* In5Al3Sb8 (R3m, #160): r2SCAN hole mass (harmonic mean over directions) 0.107 m_e
* Hf2SnS4Se2 (P3m1, #156): r²SCAN+D3(BJ) lowest optical phonon at the zone centre (negative if imaginary) 18.69 cm⁻¹
* HfTaNbAu (I4/mmm, #139): LDA (VWN) (remark: doubtful: it includes the strain energy of another functional's geometry) energy of mixing from Ta2NbAu and Hf2NbAu in the P4/mmm structure -8.885 meV/atom
* CaY2SnO6 (R3), +4.5% biaxial strain in the (10-10) plane: MACE-MPA-0 (machine-learned potential) volume 15.1 Å³ per atom
* CoAl3 (P4/mmm, #123): PET-OMat-S (machine-learned potential) energy of formation -0.27 eV per atom [experiment: CoAl3 (phase not stated): formation enthalpy = -36.4 kcal/mol, or -0.395 eV/atom (298 K)]
* Cu2IrZn (P4/mmm, #123): PET-OMAD-S (machine-learned potential) lowest optical phonon at the zone centre (negative if imaginary) 124.2 cm⁻¹
* CaCu4As2 (R-3m, #166), under +4.5% shear between [0001] and [1-100]: HSE06 density of states within about 0.2 eV of the Fermi level 0.108 states/eV per atom, energy relative to the unstrained cell 2.158 meV/atom, shear stress 0.994 GPa
* Al2Ga2PAs2Sb (P1, #1): WC energy of formation -0.32 eV per atom
* HfCrN (P4/nmm): HISS density of states within about 0.2 eV of the Fermi level 0.293 states/eV per atom
* In2Ga2P3As (Fmm2, #42): LAK volume 24.5 Å³ per atom
* HgMgSe2 (Pmc21, #26): PET-OMAD-S+D3(BJ) (machine-learned potential) (remark: without LO-TO splitting) top optical phonon 296 cm⁻¹
* Hf4NiAl (I422, #97): LDA volume 17.8 Å³ per atom